Simulation summary

- monoclinic arsenic selenide, Al incorporated on the As sublattice (Al$_{As}$), on the 4e site with 3 Se neighbours at a mean 2.42 Å: HSE06 (remark: a further charge may be stable; a charge may not be stable; a lower state may be missing) lowest stable charge -2 e
- boron carbide (B$_{4}$C) (#8), Si in an interstitial position (Si$_{i}$): DD-RSH-CAM (remark: a lower state may be missing; the guest may have taken a host atom's site; this method missed its lab check) lowest stable charge -2 e
- anatase titanium dioxide (#141), Ar in an interstitial position (Ar$_{i}$): r2SCAN with HSE06 band edges (remark: the carriers may be the host's own; a lower state may be missing) lowest stable charge 0.00 e
- zincblende zinc selenide (#216), Ti in an interstitial position (Ti$_{i}$): DD-RSH-CAM (remark: a lower state may be missing; a further charge may be stable; this method missed its lab check) lowest stable charge 0.00 e
- alpha-aluminum oxide, Mo incorporated on the Al sublattice (Mo$_{Al}$): DD-RSH-CAM (remark: a charge may not be stable; a further charge may be stable) lowest stable charge -5 e
- β-silicon nitride, O in an interstitial position (O$_{i}$): r2SCAN with HSE06 band edges (remark: a lower state may be missing) lowest stable charge -2 e
- h-boron nitride, Mn incorporated on the B sublattice (Mn$_{B}$): r2SCAN+rVV10 with HSE06 band edges (remark: a further charge may be stable; a charge may not be stable; this method missed its lab check) lowest stable charge -2 e
- 4H-silicon carbide, Mo in an interstitial position (Mo$_{i}$): r2SCAN with HSE06 band edges (remark: a lower state may be missing) lowest stable charge 0.00 e
- zircon-type ZrSiO$_{4}$, W in an interstitial position (W$_{i}$): r2SCAN with HSE06 band edges (remark: a lower state may be missing; the carriers may be the host's own; a charge may not be stable) lowest stable charge -4 e
- trigonal yttrium oxyfluoride, N incorporated on the F sublattice (N$_{F}$): r2SCAN with HSE06 band edges (remark: a further charge may be stable) lowest stable charge -2 e
- cubic Y2O3 (Ia-3), interstitial Ar: r2SCAN with HSE06 band edges (remark: the carriers may be the host's own; a lower state may be missing; a further charge may be stable) lowest stable charge 0.00 e
- zinc-blende GeSi (F-43m), Re on Si's site: HSE06 lowest stable charge -1 e
- alpha-germanium, Ti substitutional (Ti$_{Ge}$): DD-RSH-CAM (remark: a charge may not be stable; a further charge may be stable; this method missed its lab check) lowest stable charge -2 e
- alpha-quartz GeO2 (P3121), Zr on Ge's site: DD-RSH-CAM lowest stable charge 0.00 e
- Si2ON2 (Cmc21), Nb on Si's site: HSE06 (remark: a charge may not be stable; the carriers may be the host's own; this method missed its lab check) lowest stable charge -3 e
- m-hafnia, Si incorporated on the O sublattice (Si$_{O}$), on the 4e site with 3 Hf + 1 O neighbours at a mean 2.19 Å: r2SCAN with HSE06 band edges (remark: a charge may not be stable; a further charge may be stable) lowest stable charge -4 e
- B-tantala (#15), Zn incorporated on the Ta sublattice (Zn$_{Ta}$): r2SCAN with HSE06 band edges lowest stable charge -3 e
- Ge4Se3S (P-1), C on Ge's site, an ordered alloy, on the 2i site with 3 Se neighbours at a mean 2.55 Å: r2SCAN+rVV10 with HSE06 band edges lowest stable charge 0.00 e
- bromellite (beryllium oxide), Cl in an interstitial position (Cl$_{i}$): DD-RSH-CAM (remark: a lower state may be missing; the guest may have taken a host atom's site; a further charge may be stable; this method missed its lab check) lowest stable charge -1 e
- tetragonal zirconium dioxide, Ga incorporated on the Zr sublattice (Ga$_{Zr}$): r2SCAN with HSE06 band edges (remark: a charge may not be stable; this method missed its lab check) lowest stable charge -3 e
- zinc telluride (ZnTe) (#216), Cr in an interstitial position (Cr$_{i}$): DD-RSH-CAM (remark: a lower state may be missing; the guest may have taken a host atom's site; this method missed its lab check) lowest stable charge 0.00 e
- tantalum(V) nitride (Ta$_{3}$N$_{5}$) (#63), Ru in an interstitial position (Ru$_{i}$): HSE06 (remark: a lower state may be missing; a further charge may be stable; this method missed its lab check) lowest stable charge 0.00 e
- 3R-molybdenum disulphide (#160), Ga incorporated on the Mo sublattice (Ga$_{Mo}$): HSE06 (remark: a charge may not be stable; not checked against measurements) lowest stable charge -3 e
- rocksalt magnesium oxide, Au incorporated on the Mg sublattice (Au$_{Mg}$): DD-RSH-CAM (remark: a further charge may be stable; a charge may not be stable; this method missed its lab check) lowest stable charge -3 e